Simulation summary

| Compound | Symmetry | Functional | Calculated band gap in the cell [eV] |
|---|---|---|---|
| Zn2Sn2As3P | #5 | HSE06, with r²SCAN's spin-orbit correction | 0.90 |
| MgMo3S4 | P-1 | HSE06, with r²SCAN's spin-orbit correction | 1.86 |